First-principles data

When the (120) surface of ThSn2O6 (Pca21) is calculated with r2SCAN meta-GGA, the surface energy is 1.46 J/m2.

When a (20-3) slab of Cl6KV (C2/c, monoclinic) is calculated with r2SCAN+rVV10 (remark: perhaps lowered by a distortion), the surface energy is 0.22 J/m2.

When a (210) slab of S2Tm (P4/nmm, tetragonal) is calculated with r2SCAN+rVV10 (remark: perhaps lowered by a distortion), the surface energy is 0.77 J/m2.

When a (010) slab of Cs2Te (Pnma, orthorhombic) is calculated with r2SCAN+rVV10, the surface energy is 0.31 J/m2.

We ran r2SCAN meta-GGA on a (001) slab of C3MgN10Si4 (P2, monoclinic) and found that its surface energy is 0.91 J/m2.

We ran r2SCAN meta-GGA on a (213) slab of As2Cd3HgIn2S4 (Pm, monoclinic) and found that its surface energy is 0.45 J/m2.

We ran r2SCAN meta-GGA on a (120) slab of As4Ta5 (I4/m, tetragonal) and found that its surface energy is 1.36 J/m2.

We ran r2SCAN meta-GGA on a (001) slab of ReZr8 (C2/m, monoclinic) and found that its surface energy is 1.74 J/m2.

When a (001) slab of MgO8Ru2 (P1, triclinic) is calculated with r2SCAN+rVV10, the surface energy is 0.17 J/m2.

When a (02-21) slab of Al3LiSe14Y6 (P3, trigonal) is calculated with r2SCAN+rVV10, the surface energy is 0.72 J/m2.

We ran r2SCAN meta-GGA on a (332) slab of Nb2Ni (I4/mcm, tetragonal) (spin-restricted) and found that its surface energy is 2.52 J/m2.

We ran r2SCAN meta-GGA on a (110) slab of GaO6ScTe (P4_2nm, tetragonal) and found that its surface energy is 1.21 J/m2.

When the (331) surface of MnAuSn (F-43m) is calculated with r2SCAN meta-GGA, the surface energy is 1.01 J/m2.

When a (100) slab of GeSi (P2_1, monoclinic) is calculated with r2SCAN meta-GGA, the surface energy is 1.27 J/m2.

When a (33-1) slab of Mg3Se2Te (Cc, monoclinic) is calculated with r2SCAN+rVV10, the surface energy is 0.57 J/m2.

We ran r2SCAN+rVV10 on a (110) slab of AsHgLiS4 (I-4, tetragonal) and found that its surface energy is 0.41 J/m2.